Relaxed structures from a DFT study of the aqueous equilibrium [VO(H2O)5]²⁺ + C2O4²⁻ ⇌ [VO(C2O4)(H2O)3] + 2 H2O; ligand, in any protonation state: oxalate

They can include metastable forms and fragments. Learned potentials proposed many of the starting structures.

A dissolved species (2 C, 6 H, 8 O and 1 V atoms, doublet), relaxed in B3LYP-D4 in a continuum of water:
17
pbc="F F F"
V 0.338 0.544 -0.297
O -1.262 -0.021 -1.297
C -1.216 -1.189 -1.856
O -2.109 -1.701 -2.516
C 0.136 -1.929 -1.603
O 0.957 -1.241 -0.875
O 0.349 -3.042 -2.064
O -0.52 -0.732 1.401
O 1.853 0.677 1.164
O -0.85 1.907 0.739
O 1.09 1.543 -1.275
H -0.001 -1.505 1.674
H -0.771 -0.278 2.222
H 1.6 0.575 2.097
H 2.425 1.461 1.119
H -1.62 2.249 0.254
H -0.399 2.683 1.114

A dissolved species (2 C, 4 H, 7 O and 1 V atoms, doublet), relaxed in B3LYP-D4 in a continuum of water:
14
pbc="F F F"
V -0.21 0.638 -0.009
O -0.242 -0.693 -1.441
C 0.865 -1.331 -1.682
O 1.035 -2.156 -2.564
C 2.003 -0.933 -0.693
O 1.613 -0.048 0.175
O 3.116 -1.427 -0.758
O -2.164 0.138 0.273
O -0.178 0.818 2.018
O -0.151 2.082 -0.646
H -2.709 -0.082 -0.502
H -2.721 0.653 0.884
H 0.65 1.081 2.457
H -0.907 1.26 2.486

A dissolved species (2 C, 6 H, 8 O and 1 V atoms, doublet), relaxed in B3LYP-D4 in a continuum of water:
17
pbc="F F F"
V 0.333 0.604 -0.38
O -1.269 -0.052 -1.322
C -1.196 -1.239 -1.836
O -2.084 -1.804 -2.458
C 0.184 -1.925 -1.583
O 0.997 -1.183 -0.9
O 0.424 -3.048 -2.004
O -0.445 -0.644 1.386
O 1.866 0.854 1.049
O -0.864 1.998 0.589
O 1.038 1.576 -1.418
H -0.637 -0.196 2.225
H 0.089 -1.421 1.62
H 1.632 0.773 1.988
H 2.398 1.662 0.966
H -0.643 2.216 1.51
H -1.822 1.829 0.569

A dissolved species (2 C, 4 H, 7 O and 1 V atoms, doublet), relaxed in B3LYP-D4 in a continuum of water:
14
pbc="F F F"
V -0.545 0.48 -0.129
O -0.367 -1.368 -0.738
C -0.128 -2.271 0.167
O -0.032 -3.47 -0.031
C 0.04 -1.652 1.588
O -0.096 -0.36 1.581
O 0.279 -2.34 2.568
O 0.236 0.974 -1.944
O 0.487 2.087 0.576
O -2.076 0.869 -0.123
H 1.007 2.675 0.002
H 0.264 1.902 -2.235
H 0.943 2.035 1.434
H -0.013 0.438 -2.718

A dissolved species with 12 outer waters (2 C, 30 H, 20 O and 1 V atoms, doublet), relaxed in B3LYP-D4 in a continuum of water:
53
pbc="F F F"
V -0.124 1.049 -0.849
O -1.246 -0.053 -2.073
C -0.781 -1.202 -2.414
O -1.34 -2.01 -3.154
C 0.61 -1.516 -1.789
O 1.005 -0.61 -0.961
O 1.233 -2.532 -2.088
O -1.298 -0.185 0.706
O 0.776 1.692 0.868
O -1.663 2.369 -0.584
O 0.705 1.998 -1.829
H -1.002 -0.03 1.632
H -1.228 -1.17 0.576
H 0.553 1.274 1.741
H 1.753 1.893 0.852
H -1.395 3.218 -0.131
H -2.509 2.016 -0.184
O -0.039 0.42 3.052
H -0.358 0.875 3.845
H 0.595 -0.29 3.352
O 1.666 -1.538 3.696
H 2.584 -1.226 3.701
H 1.619 -2.189 2.951
O 3.307 -2.945 -0.279
H 3.82 -3.737 -0.501
H 2.666 -2.831 -1.02
O -3.914 -1.147 -3.775
H -3.008 -1.484 -3.576
H -4.402 -1.914 -4.111
O -0.688 4.646 0.444
H 0.252 4.583 0.142
H -0.641 4.634 1.412
O 3.37 2.248 0.689
H 3.846 2.262 1.533
H 3.649 1.413 0.231
O 1.852 4.326 -0.685
H 1.487 3.628 -1.266
H 2.479 3.826 -0.128
O -1.025 -2.836 0.411
H -1.697 -3.333 0.902
H -0.167 -3.057 0.851
O 3.715 -0.039 -0.728
H 4.046 -0.896 -0.408
H 2.757 -0.216 -0.849
O -5.196 0.107 -1.692
H -5.897 -0.497 -1.404
H -4.723 -0.376 -2.415
O -3.738 1.07 0.431
H -4.245 0.695 -0.331
H -3.033 0.413 0.621
O 1.406 -3.326 1.638
H 1.468 -4.235 1.968
H 2.14 -3.236 0.975
